Computed values

## densified SiO<sub>2</sub> glass, reaction Si-O + H2O → Si-OH + H-O of one molecule with one Si-O bond, a single typical 1.62 Å bond between the attacked Si (bound to 4 O) and the leaving O (bound to 2 Si, bond angle 137°)
r2SCAN on r2SCAN+rVV10 geometries results
remark: not checked against measurements; the glass is a bond-switching model; other bonds change too
energy of the pre-reaction complex relative to the gas-phase molecule and the bare glass: -0.22 eV

## InGaZnO<sub>4</sub> in the amorphous phase, In atom (bonded to 5 O at 2.06 to 2.28 Å), defect-free, melt-quenched sample 1
r2SCAN results
remark: such values missed their lab check, which had only other elements; a learned potential made the glass
¹¹⁵In C_Q: -173 MHz
electric-field-gradient (EFG) asymmetry η: 0.79

## clean m-HfO<sub>2</sub>(-111), one impact of a neutral 50 eV Ne atom, incident along the normal, aimed at a point 0.1 Å from the highest Hf atom, on a line that passes 1.69 Å from O at the top and 0.10 Å from Hf 0.9 Å below the top, slab at 0 K, at the moment of the greatest force on the projectile
r2SCAN molecular dynamics results
remark: the pseudopotentials make the closest collision's repulsion too high; one trajectory, not a mean
net force on the projectile: 200.6 eV/Å
instantaneous distance of the projectile from the nearest hafnium atom: 1.15 Å
instantaneous penetration depth of the projectile from the topmost host atom (negative above it): -0.22 Å
E<sub>kin</sub>,proj: 0.62 eV

## clean (0001) facet of Ru, reaction HfCp(NMe2)3 → Hf(C5H5)(NMe2)2* + NMe2* (HfCp(NMe2)3 = (cyclopentadienyl)tris(dimethylamido)hafnium) at a full inhibitor layer of benzenethiol (bound by PhSH → C6H5* + S* + ½ H2; 1.9 per nm²), 1.57 nm² supercell
rev-vdW-DF2//r2SCAN+rVV10 results
remark: not checked against measurements; the inhibitors move aside, over an unknown barrier
energy change of reaction from isolated reactants to adsorbed products: 0.18 eV